First-principles data

- AlAgGeO₄ [I-4], -1.2% biaxial strain in the (001) plane: PBEsol conduction-band effective mass 0.69 m₀